Simulation summary

When free holes in Li3PrSb2 (P-3m1, trigonal) is calculated with r²SCAN+SOC (remark: The undoped crystal's own electrons and holes change the coefficient by 10 μV/K or more up to 10¹⁹ per cm³ at 300 K, up to 10²⁰ at 600 K and up to 10²⁰ at 900 K, and the second set's often at heavier doping and lower temperature too. Those values, of which some even have their sign reversed, hang on the overlap, and on giving electrons and holes the same relaxation time. r2SCAN can close a real gap. In the DFT code and without spin-orbit coupling, HSE06 gives these bands a gap of 0.07 eV), the (S²σ/τ)_max at T = 300 K is 3.1 ×10¹⁰ W/(m K² s), the (S²σ/τ)_max at T = 600 K is 12 ×10¹⁰ W/(m K² s) and the (S²σ/τ)_max at T = 900 K is 28 ×10¹⁰ W/(m K² s).
We ran HSE06+SOC on free holes in BaHf2Mg2O7 (I4/mmm, tetragonal) and found that its (S²σ/τ)_max at T = 300 K is 13 ×10¹⁰ W/(m K² s), its (S²σ/τ)_max at T = 600 K is 26 ×10¹⁰ W/(m K² s) and its (S²σ/τ)_max at T = 900 K is 40 ×10¹⁰ W/(m K² s).
When holes in MgPSeS2 (C2/m) is calculated with r²SCAN+SOC, the (S²σ/τ)_max at T = 300 K is 13 ×10¹⁰ W/(m K² s), the (S²σ/τ)_max at T = 600 K is 26 ×10¹⁰ W/(m K² s) and the (S²σ/τ)_max at T = 900 K is 35 ×10¹⁰ W/(m K² s).
We ran HSE06+SOC on electrons in CaSnV2O8 (C2/m) and found that its (S²σ/τ)_max at T = 300 K is 17 ×10¹⁰ W/(m K² s), its (S²σ/τ)_max at T = 600 K is 29 ×10¹⁰ W/(m K² s) and its (S²σ/τ)_max at T = 900 K is 33 ×10¹⁰ W/(m K² s).
We ran r²SCAN+SOC on holes in ZnInAlTeSe3 (P1) and found that its peak thermoelectric power factor per relaxation time at 300 K for a thermopower magnitude of 100 μV/K or more is 7.8 ×10¹⁰ W/(m K² s).
We ran HSE06+SOC on conduction-band electrons in GaTe3Y (Ama2, orthorhombic) and found that its (S²σ/τ)_max at T = 300 K is 6.7 ×10¹⁰ W/(m K² s), its (S²σ/τ)_max at T = 600 K is 20 ×10¹⁰ W/(m K² s) and its (S²σ/τ)_max at T = 900 K is 34 ×10¹⁰ W/(m K² s).
We ran HSE06+SOC on free holes in HgMg2S3 (Fdd2, orthorhombic) and found that its (S²σ/τ)_max at T = 300 K is 11 ×10¹⁰ W/(m K² s), its (S²σ/τ)_max at T = 600 K is 24 ×10¹⁰ W/(m K² s) and its (S²σ/τ)_max at T = 900 K is 30 ×10¹⁰ W/(m K² s).
We ran r²SCAN+SOC on conduction-band electrons in As4Ga2MgSi (I-42m, tetragonal) and found that its peak thermoelectric power factor per relaxation time at 600 K for a thermopower magnitude of 100 μV/K or more is 14 ×10¹⁰ W/(m K² s) and its peak thermoelectric power factor per relaxation time at 900 K for a thermopower magnitude of 100 μV/K or more is 31 ×10¹⁰ W/(m K² s).
We ran HSE06+SOC on conduction-band electrons in SSe2 (P2_1, monoclinic) and found that its (S²σ/τ)_max at T = 300 K is 23 ×10¹⁰ W/(m K² s), its (S²σ/τ)_max at T = 600 K is 51 ×10¹⁰ W/(m K² s) and its (S²σ/τ)_max at T = 900 K is 74 ×10¹⁰ W/(m K² s).
When free holes in As2CaZn2 (P-3m1, trigonal) is calculated with HSE06+SOC, the peak thermoelectric power factor per relaxation time at 300 K for a thermopower magnitude of 100 μV/K or more is 4.1 ×10¹⁰ W/(m K² s), the peak thermoelectric power factor per relaxation time at 600 K for a thermopower magnitude of 100 μV/K or more is 13 ×10¹⁰ W/(m K² s) and the peak thermoelectric power factor per relaxation time at 900 K for a thermopower magnitude of 100 μV/K or more is 32 ×10¹⁰ W/(m K² s).
When conduction-band electrons in As2Cd2Sr (P-3m1, trigonal) is calculated with r²SCAN+SOC (remark: The undoped crystal's own electrons and holes change the coefficient by 10 μV/K or more up to 10¹⁸ per cm³ at 900 K, and the second set's often at heavier doping and lower temperature too. Those values hang on the gap, and on giving electrons and holes the same relaxation time. r2SCAN usually makes a gap too narrow. HSE06 gives these bands a gap of 0.84 eV), the (S²σ/τ)_max at T = 300 K is 4.5 ×10¹⁰ W/(m K² s), the (S²σ/τ)_max at T = 600 K is 12 ×10¹⁰ W/(m K² s) and the (S²σ/τ)_max at T = 900 K is 22 ×10¹⁰ W/(m K² s).
We ran HSE06+SOC on electrons in CdInPS (R3m) and found that its (S²σ/τ)_max at T = 300 K is 1.4 ×10¹⁰ W/(m K² s), its (S²σ/τ)_max at T = 600 K is 3.8 ×10¹⁰ W/(m K² s) and its (S²σ/τ)_max at T = 900 K is 6.8 ×10¹⁰ W/(m K² s).
When conduction-band electrons in MgS4Zn3 (Pm, monoclinic) is calculated with r²SCAN+SOC, the (S²σ/τ)_max at T = 300 K is 1.9 ×10¹⁰ W/(m K² s), the (S²σ/τ)_max at T = 600 K is 5.2 ×10¹⁰ W/(m K² s) and the (S²σ/τ)_max at T = 900 K is 9.3 ×10¹⁰ W/(m K² s).
When conduction-band electrons in CaO6SrZr2 (Cmmm, orthorhombic) is calculated with HSE06+SOC, the (S²σ/τ)_max at T = 300 K is 8.1 ×10¹⁰ W/(m K² s), the (S²σ/τ)_max at T = 600 K is 23 ×10¹⁰ W/(m K² s) and the (S²σ/τ)_max at T = 900 K is 44 ×10¹⁰ W/(m K² s).
We ran r²SCAN+SOC on conduction-band electrons in α-silver aluminate and found that its (S²σ/τ)_max at T = 300 K is 4.2 ×10¹⁰ W/(m K² s), its (S²σ/τ)_max at T = 600 K is 12 ×10¹⁰ W/(m K² s) and its (S²σ/τ)_max at T = 900 K is 22 ×10¹⁰ W/(m K² s).
When free holes in Ba5OSb2Se (P4/mmm, tetragonal) is calculated with HSE06+SOC, the peak thermoelectric power factor per relaxation time at 900 K for a thermopower magnitude of 100 μV/K or more is 11 ×10¹⁰ W/(m K² s).
We ran r²SCAN+SOC on conduction-band electrons in barium zirconate (I4/mcm, tetragonal) and found that its peak thermoelectric power factor per relaxation time at 300 K for a thermopower magnitude of 100 μV/K or more is 13 ×10¹⁰ W/(m K² s).
We ran r²SCAN+SOC on conduction-band electrons in In2Se3TeZn (P1, triclinic) and found that its (S²σ/τ)_max at T = 300 K is 1.5 ×10¹⁰ W/(m K² s), its (S²σ/τ)_max at T = 600 K is 6.2 ×10¹⁰ W/(m K² s) and its (S²σ/τ)_max at T = 900 K is 14 ×10¹⁰ W/(m K² s).
We ran r²SCAN+SOC on electrons in Ba2InO3F (P4/nmm) and found that its peak thermoelectric power factor per relaxation time at 600 K for a thermopower magnitude of 100 μV/K or more is 8.5 ×10¹⁰ W/(m K² s).
We ran r²SCAN+SOC on free holes in ErKS2 (R-3m, rhombohedral) and found that its (S²σ/τ)_max at T = 300 K is 8.0 ×10¹⁰ W/(m K² s), its (S²σ/τ)_max at T = 600 K is 20 ×10¹⁰ W/(m K² s) and its (S²σ/τ)_max at T = 900 K is 38 ×10¹⁰ W/(m K² s).
We ran HSE06+SOC on conduction-band electrons in AlBa2Te4 (P2_1/m, monoclinic) and found that its (S²σ/τ)_max at T = 300 K is 6.8 ×10¹⁰ W/(m K² s).
We ran r²SCAN+SOC on free holes in As2HgO6 (P-31m, trigonal) and found that its (S²σ/τ)_max at T = 300 K is 60 ×10¹⁰ W/(m K² s), its (S²σ/τ)_max at T = 600 K is 100 ×10¹⁰ W/(m K² s) and its (S²σ/τ)_max at T = 900 K is 120 ×10¹⁰ W/(m K² s).
When free holes in melilite-type Na2O7V2Zn is calculated with HSE06+SOC, the (S²σ/τ)_max at T = 300 K is 8.1 ×10¹⁰ W/(m K² s), the (S²σ/τ)_max at T = 600 K is 15 ×10¹⁰ W/(m K² s) and the (S²σ/τ)_max at T = 900 K is 19 ×10¹⁰ W/(m K² s).
We ran HSE06+SOC on electrons in MgZnSe2 (I-42d) and found that its (S²σ/τ)_max at T = 300 K is 1.7 ×10¹⁰ W/(m K² s), its (S²σ/τ)_max at T = 600 K is 4.7 ×10¹⁰ W/(m K² s) and its (S²σ/τ)_max at T = 900 K is 8.4 ×10¹⁰ W/(m K² s).